Crystal	Symmetry	System	Method	Remark	Result
α-cristobalite SiO2(101) with 4.9 NH2 per nm²	-	band of the antisymmetric N-H stretch of weakly hydrogen-bonded NH2 bonded to Hf and Si (one mode per cell) at the reacting site after the step N-H* + HfCl4 → N-HfCl3* + HCl, 1.6 nm² cell	GGA-PBEsol	one of several forms of this termination; the product may have lower forms	average interatomic distance in the bonds that stretch 1.030 Å
fluorinated m-HfO<sub>2</sub>(001) with 7.6 bridging F/nm²	-	O atom (bonded to C; one of 4 alike) of intact adsorbed Mo(CO)6, coverage 0.95 per nm²	r2SCAN+rVV10	one of several forms of this termination; the surface is metastable, as it has a lower form	bond distance R(O–C) 1.14 Å; height above the topmost non-hydrogen atom of the adsorbate-free surface 3.8 Å
4H-SiC	-	Cd atom occupying a Si lattice site, 4H polytype, hexagonal (h) Si site, charge +1, 3 unpaired electrons, no free-carrier scattering, 1e20 defects/cm³	r2SCAN + T-matrix and Boltzmann transport	this method missed its lab check on dopants that give free carriers; the defect's scattering is probably a little low; leaves out scattering by the defect's spin or reorientation	mean defect scattering rate of 2 THz phonons 1.8 ns⁻¹; mean defect scattering rate of 3 THz phonons 39 ns⁻¹; mean defect scattering rate of 4 THz phonons 670 ns⁻¹; mean defect scattering rate of 6 THz phonons 56 ns⁻¹; mean defect scattering rate of 8 THz phonons 74 ns⁻¹; mean defect scattering rate of 12 THz phonons 100 ns⁻¹
sapphire (Al<sub>2</sub>O<sub>3</sub>)	-	Cu–N defect pair (Cu<sub>i</sub>–N<sub>O</sub>), charge -1, spin 1/2, about C1 symmetry, nucleus: O with 3 Al at 1.82 to 1.88 Å and 1 Cu at 2.01 Å, 2.53 Å from the atom with the most spin	HSE	this charge is never the stable one	p-orbital spin population in the atom's PAW sphere 0.085 electrons
Mo(110) with 0.5 ML O in threefold hollows, (2×1)	-	one impact of a neutral 50 eV Ar atom, incident at 55° from the normal, on a line that passes 1.28 Å from O 1.1 Å above the top and 1.56 Å from Mo at the top, slab at 0 K, depths below the host's highest atom, negative above it	r2SCAN molecular dynamics	one trajectory, not a mean	projectile nearest-neighbour distance after 0.8 fs 3.67 Å; projectile nearest-neighbour distance after 5 fs 3.07 Å; projectile nearest-neighbour distance after 9.2 fs 2.50 Å; projectile nearest-neighbour distance after 13.4 fs 1.99 Å; projectile nearest-neighbour distance after 17.7 fs 1.67 Å; projectile nearest-neighbour distance after 22.1 fs 1.70 Å
Rh	Fm-3m	randomly distributed Cu_Rh substitutional defects, 2.9 per 100 lattice sites	r2SCAN on PBEsol geometries	-	density of states at the Fermi level 1.2 states/(eV atom)